Simulation summary

Compound, Space group, Case, Theory, Remark, Result, observed
cesium silver hafnium fluoride Cs2Ag3HfF12, "R-3m, No. 166", -, r2SCAN, -, formation energy -2.49 eV atom⁻¹, -
KMn4AsSe3, "Amm2, No. 38", transition: Néel, "r2SCAN+rVV10 fit to orders, Monte Carlo", -, Néel temperature from energy mapping 481 K, -
CrU(PO4)2, "Cm, No. 8", -, r2SCAN+U, the magnetic order is undecided, net magnetic moment μ 0.17 Bohr magnetons per atom, -
gadolinium sulfide GdS2, "P4/nmm, No. 129", -, PBE, -, density ρ 6.03 g cm⁻³; energy above the convex hull of competing phases 60 meV atom⁻¹; cohesive energy 4.96 eV atom⁻¹; DOS at E_F 0.16 per eV per atom, GdS2 (phase not stated): density 5.9 g/cm³ (pycnometry)